Calculated properties

Sn₄GeSeTe₄ (R3m, No. 160), (112̄0) face, 6.6 Å thin film by PET-OMAD-S (machine-learned potential) => surface energy 0.47 J/m2
marcasite-type RuSb₂ (Pnnm, No. 58), (100) face, 9.0 Å thin film by revPBE => work function 4.52 eV